{"formula": "2H-VTe2", "xc": "r2SCAN with spin–orbit coupling", "magnetic anisotropy energy density [MJ/m³]": -2.27, "magnetocrystalline anisotropy energy [meV per magnetic atom]": -1.1}
{"formula": "FeCo3", "sg": "C2/m", "xc": "r2SCAN", "bulk modulus B_0 [GPa]": 201}
{"formula": "CsSi2BO6", "sg": "I41/acd", "xc": "r2SCAN", "C11 [GPa]": 197, "C12 [GPa]": 81.0, "C13 [GPa]": 36.5, "C33 [GPa]": 159, "C44 [GPa]": 52.7, "C66 [GPa]": 46.1}
{"formula": "barium vanadium oxide (BaV3O8)", "sg": "#11", "xc": "r2SCAN+U shifted to the HSE06 gap", "index of refraction at 5° to the a-axis for a wavelength of 589 nm": 2.16, "RI at 589 nm (along b)": 2.23, "refractive index n for 589 nm light polarised almost normal to the a–b plane": 2.30}